DFT results

crystal  space group  theory  shear modulus (Hill average) [GPa]  Young's modulus (Hill average) [GPa]  elastic constant C11 [GPa]  elastic constant C12 [GPa]
Ti3Si5C8  P3m1  GGA-PBEsol  81.77  215.4  374.6  115.8